DFT results

With r2SCAN, we obtain for Ge at the Rh/TiN coincidence phase boundary with (111) planes facing each other and Ti-terminated TiN (1 solute per 1.00 nm², 16:13 surface unit cell match, twist angle 13.9°, TiN strain -0.4% and -0.4%) (remark: this method missed its lab check; an idealized interface, with no sites tried inside the TiN; the conductor would break within itself first) a change in ideal work of separation per segregant atom, Rice-Wang thermodynamic model, segregant on the Rh fracture surface (negative if embrittling) of -0.90 eV and a work of separation with solute minus that without, per area (solute on the Rh side of the fracture) of -0.14 J/m2.
With RPBE, we obtain for a Mn_Ni substitutional defect at the Σ7 (321)[-111] symmetric tilt GB in NiAl (CsCl type) (Γ = 1/0.92 atoms/nm²) (remark: not checked against measurements) a Rice-Wang embrittlement energy per solute atom, signed negative for embrittlers and positive for cohesion enhancers, solute not redistributed after cleavage of 0.11 eV.
With RPBE, we obtain for the Mn impurity at a coherent Ir(111)–Ru(0001) interface (1 solute per 0.77 nm², 1:1 surface unit cell match, twist angle 0°, Ru strain 0.5% and 0.5%) (remark: the same calculation in r2SCAN missed its lab check; an idealized interface, with no sites tried inside the Ru; the conductor would break within itself first) a change in ideal work of separation per segregant atom, Rice-Wang thermodynamic model, segregant on the Ir fracture surface (negative if embrittling) of -0.29 eV.
Calculations on interstitial N at the Al-terminated θ-CuAl2(001)/Ta-terminated WC-type TaN(0001) coincidence interface (1 solute per 1.08 nm², 3:15 surface unit cell match, twist angle 15°, TaN strain 0.1% and -3.7%) with PBEsol (remark: the same calculation in r2SCAN missed its lab check; an idealized interface, with no sites tried inside the TaN; the conductor would break within itself first; the fracture surfaces are metastable) yield a solute-induced change in the work of separation per solute atom in the Rice-Wang model, solute on the CuAl2 side after fracture (negative = embrittling) of 0.03 eV.